Simulation summary

When a free-standing Hf0.5Zr0.5O2 slab (parent phase: polar orthorhombic Pca21, orientation: (010), cation layers: 6) (polar axis c, Hf and Zr in alternate planes, 2×1 cell, bare, doped with 2 N for O and 1 O vacancy per 53 Å² cell, dopants in the second cation layer) is calculated with r²SCAN+rVV10 (remark: not checked against measurements), the mean number of cations bound to N is 4, the mean bond length of N is 2.160 Å, the mean Bader charge of N is -1.71 e, the shortest distance from O vacancy to N is 2.01 Å, the shortest distance from N to N is 2.85 Å and the mean change in the bond vectors far from the dopants is 0.08 Å.